Q: What does DFT (PBEsol) give for FeCo<sub>4</sub>Ni<sub>4</sub> (I4/mmm)?
A: The DOS within ~0.4 eV of E<sub>F</sub> is 1.104 states/eV per atom, the spin polarization around the Fermi energy is -55.15 % and the highest spin magnetic moment among all atomic sites is 2.602 Bohr magnetons.

Q: What does PBEsol+DMFT give for D019 Fe<sub>3</sub>Ge?
A: The long-time d-shell moment in the paramagnet (maximum over sites) is 1.322 Bohr magnetons, the instantaneous d-shell moment (maximum over sites) is 2.110 Bohr magnetons and the QP mass enhancement is 3.300.

Task: estimate the r2SCAN meta-GGA result for body-centered cubic Na (remark: doubtful).
Answer: DOS within ~0.4 eV of E<sub>F</sub> 0.516 states/eV per atom

Task: estimate the r2SCAN meta-GGA result for Mg<sub>7</sub>Sc (I4/mmm).
Answer: cell parameter a 4.506 Å and unit-cell parameter c 17.92 Å

Q: What does HSE12s give for W<sub>3</sub>MoS<sub>2</sub>Se<sub>6</sub> (Cm)?
A: The calculated widest band gap in the vicinity of the Fermi level is 1.371 eV and the calculated occupied-unoccupied gap is 1.371 eV.

Task: estimate the DFT-LDA result for the neutral point defect Vac(F) (site 2 of 2) in tetragonal Ba₂AuTe₂F₂ (P4̄m2, #115) (28-atom supercell, elemental reference states) (remark: doubtful: it includes the strain energy of another functional's geometry).
Answer: formation energy 5.16 eV

Q: What does r2SCAN+SOC give for a Vac<sub>Ba</sub><sup>×</sup> center (13-fold site) in Ba<sub>4</sub>BiTeO (Cmcm) (28-atom cell, μ<sub>i</sub> = μ<sub>i</sub>(pure element)) (remark: doubtful: it includes the strain energy of another functional's geometry)?
A: The formation energy is 0.52 eV.

Q: What does PET-OMat-S (machine-learned potential) give for a Zn<sub>Cd</sub> center (site 2 of 2) in Cd<sub>2</sub>AlBiO<sub>6</sub> (R3) (sublattice concentration 1/8)?
A: The energy of substitution is -0.20 eV.

Q: What does revTPSS give for La<sub>4</sub>SnPbGe<sub>4</sub> (P4/m) (remark: doubtful: it includes the strain energy of another functional's geometry)?
A: The energy of mixing ΔE<sub>mix</sub> (reference states: La<sub>2</sub>SnGe<sub>2</sub> and La<sub>2</sub>PbGe<sub>2</sub>, both in space group P4/mbm) is 1.509 meV per atom.

Q: What does r2SCAN meta-GGA give for the ordered Ta<sub>2</sub>Ge<sub>0.5</sub>Si<sub>0.5</sub>(101) surface (P4/mcc) (film thickness 3.9 Å)?
A: The DOS within ~0.2 eV of E<sub>F</sub> is 0.768 states/eV per atom.

Task: estimate the r2SCAN meta-GGA result for a Cd<sub>Zn</sub> center in Ca<sub>3</sub>Pt<sub>7</sub>Zn<sub>2</sub> (C2/m) (sublattice concentration 1/6).
Answer: DOS within ~0.4 eV of E<sub>F</sub> 0.476 states/eV per atom

Task: estimate the GAM result for Cs<sub>3</sub>RbGe<sub>2</sub>Cl<sub>6</sub>Br<sub>2</sub> (Amm2).
Answer: formation energy from the elements -1.50 eV/atom

Task: estimate the HSEsol result for the Sc<sub>2</sub>Pd<sub>2</sub>Ge<sub>3</sub>(110) surface (Cmcm) (film thickness 7.8 Å).
Answer: DOS within ~0.2 eV of E<sub>F</sub> 0.430 states/eV per atom

Task: estimate the MACE-MPA-0 (machine-learned potential) result for In3Ga2Sb5 (I-4m2) (remark: without LO-TO splitting).
Answer: highest Γ-point phonon frequency 190 cm^-1

Task: estimate the r2SCAN+SOC result for the MgTiIrAl(110) surface (F-43m) (film thickness 4.4 Å).
Answer: electron affinity χ 4.08 eV

Q: What does B3LYP give for CaCu<sub>3</sub>Ge<sub>4</sub>O<sub>12</sub> (Im-3)?
A: The magnetization M is 0.15 μ_B/atom.

Task: estimate the BEEF-vdW result for an O<sub>B</sub> center in W<sub>2</sub>B (I4/mcm) (dopant: O, 12.5%).
Answer: DOS within ~0.4 eV of E<sub>F</sub> 0.614 states/eV per atom

Q: What does PET-OMat-S (machine-learned potential) give for the Sc<sub>6</sub>Te<sub>3</sub>SeS<sub>2</sub>(010) surface (C2/m) (film thickness 11.6 Å)?
A: The surface formation energy is 0.87 J/m^2.

Q: What does HSE06 hybrid DFT give for an Al<sub>Ga</sub><sup>×</sup> center (next to 4 N) in Ga<sub>2</sub>Al<sub>6</sub>N<sub>7</sub>P (P3m1) (48-atom cell, μ<sub>i</sub> = μ<sub>i</sub>(pure element)) (remark: doubtful: it includes the strain energy of another functional's geometry)?
A: The formation energy is -1.84 eV.

Task: estimate the r2SCAN meta-GGA result for a F<sub>O</sub> center (site 11 of 14) in La<sub>2</sub>Si<sub>2</sub>O<sub>7</sub> (P1) (sublattice concentration 1/28).
Answer: energy of substitution 2.35 eV

Task: estimate the DFT-LDA result for the Ti<sub>2</sub>RhSi<sub>2</sub>(100) surface (C2/m) (film thickness 8.6 Å).
Answer: DOS within ~0.2 eV of E<sub>F</sub> 0.774 states/eV per atom

Task: estimate the MACE-MPA-0 (machine-learned potential) result for Cu substituting for Pt (site 1 of 4) in Pt9Zn2Sn (P4/mmm) (1 in 18).
Answer: energy of substitution 0.07 eV

Q: What does HSE06 hybrid DFT give for InGa2AlAs4 (I-4)?
A: The calculated widest band gap in the vicinity of the Fermi level is 1.444 eV and the calculated occupied-unoccupied gap is 1.444 eV.

Task: estimate the rev-vdW-DF2 result for a (001) film of Cr2Rh5 (about 10 Å thick ({11-23} on the underlying hexagonal axes), with Au for the outermost Rh) (remark: doubtful).
Answer: work function Φ 4.89 eV